Calculated properties

Compound; Space group; Functional; Remark; Formation energy [eV per atom]
CaV2Ga4; No. 139; AM05; -; -0.3
LiAgGa2S4; No. 82; r²SCAN+D3(BJ)-ATM; -; -1.0
ordered MoS0.5Se1.5; No. 2; r²SCAN; doubtful: it includes the strain energy of another functional's geometry; -0.7
AuCdAs; No. 156; HSE; doubtful: it relaxed to a cell whose proportions differ from the given one's by over 8%; 0.1
Mg2ScAg; F-43m; AM05+SOC; -; -0.2
Hg3Zn4S7; No. 119; PET-OMAD-S (machine-learned potential); -; -0.5
LaCuGa2Al4; No. 123; r²SCAN; -; -0.5
Mg5InGa; P4/mmm; DFT-LDA; doubtful: it includes the strain energy of another functional's geometry; -0.1
Mg3Hg2ZnS6; P3m1; optB88-vdW; doubtful: it includes the strain energy of another functional's geometry; -1.0
NbAuIn2; No. 123; MACE-MPA-0 (machine-learned potential); -; -0.1
MgTiAu4; No. 65; rMS-RPBEl; doubtful: it includes the strain energy of another functional's geometry; -0.6
TiAuIn; No. 216; r²SCAN; -; -0.4
Rb2CaZnF6; Fm-3m; SevenNet-l3i5+D3(BJ) (machine-learned potential); -; -3.1
Hf2SnNbO8; No. 35; WC; doubtful: it includes the strain energy of another functional's geometry; -2.9
Rb2Mg3GeP4; No. 21; PBEsol+D3(BJ); -; -0.5
InPO2; R-3m; RPA@r²SCAN; -; -1.0
CrCu3As2; No. 115; GGA-PBEsol; -; 0.0
LaCuSn; No. 186; r²SCAN; -; -0.7
NaLi3Sr2Se4; No. 8; GGA-PBEsol; -; -1.5
LiNbOsSi; F-43m; MACE-MPA-0+D3(BJ) (machine-learned potential); -; -0.5
RbMgAuS2; No. 67; vdW-DF-C09; -; -1.2
SrFe2SiP; No. 107; vdW-DF-cx; -; -0.7
LuInN2; No. 141; r²SCAN; -; -1.0
Rb2BaSrI6; No. 146; r²SCAN+D4; doubtful: it includes the strain energy of another functional's geometry; -2.1
Y2Hf2O7 (yttrium hafnate); No. 12; HSE; -; -3.6
CaCuAl; No. 139; PET-OMat-S (machine-learned potential); -; -0.2
PbGeS2; No. 166; r²SCAN; -; -0.4
Co2MnIn; No. 225; r²SCAN+rVV10; -; 0.0
Au4Mg3In5; No. 215; PET-OMat-S (machine-learned potential); -; -0.4
KRbBi2S4; No. 5; GGA-PBEsol; -; -0.8
Ta2MoWS8; No. 1; rVV10; -; -1.0
Tl3Ga3S3Te2Se; No. 157; rVV10; -; -0.3